Calculated properties

r2SCAN predicts that NbLa3N4 (Pmn21, #31) has an energy above hull of 65 meV/atom.